First-principles data

[ωB97M-V//ωB97X-D3(BJ)] gaseous Y(iPr)Cl2, name: dichloro(isopropyl)yttrium: cation relaxation energy (E_relaxed − E_neutral geometry) = -0.85 eV, anion energy change on optimisation from the neutral molecule's geometry = -0.17 eV
[ωB97M-V//ωB97X-D3(BJ)] gaseous Fe(CO)3(py), name: tricarbonyl(pyridine)iron (remark: a ground state's spin is unsure): cation relaxation energy (E_relaxed − E_neutral geometry) = -0.71 eV
[ωB97M-V//ωB97X-D3(BJ)] gaseous SiF3(hmds), name: (bis(trimethylsilyl)amino)trifluorosilane: cation relaxation energy (E_relaxed − E_neutral geometry) = -0.55 eV